Task: estimate the r2SCAN with spin–orbit coupling result for Ba₂MgZrS₅ (Cmc2₁).
Answer: valence spin splitting 0.00 meV, valence spin splitting coefficient α 0.06 eV Å and conduction spin splitting 0.00 meV

Task: estimate the DFT (r2SCAN) result for Zr₃Fe₈Si (R3m).
Answer: volume 14.2 Å³ per atom

Task: estimate the r2SCAN+rVV10 shifted to the HSE06 gap result for ordered AlSI₀.₅Cl₀.₅ (Cm).
Answer: refractive index at long wavelengths 1.98, electronic permittivity 3.90, refractive index at 589 nm 2.03, birefringence at long wavelengths 0.121, birefringence at 589 nm 0.133 and Abbe number 26

Task: estimate the DFT (r2SCAN) result for ZrV2B2 (I4/mmm).
Answer: volume 11.6 Å³ per atom

Q: What does DFT (r2SCAN) give for Sr₃CrN₄ (Pmn2₁)?
A: The formation energy is -0.92 eV per atom.

Q: What does DFT (r2SCAN) give for MnSb₃ (Pnma)?
A: The volume is 27.7 Å³ per atom.

Q: What does r2SCAN+rVV10 give for C10H12F6FeN4O6S2 (P-1)?
A: The mean Bader charge (Fe) is 1.60 e, the mean Bader charge (C) is 0.78 e, the mean Bader charge (O) is -1.39 e, the mean Bader charge (N) is -1.39 e, the mean Bader charge (H) is 0.13 e and the mean Bader charge (S) is 3.50 e.

Q: What does DFT (r2SCAN) give for YSc2PdO (P4/mmm)?
A: The mean interband ε2 from 800 to 2500 nm is 23.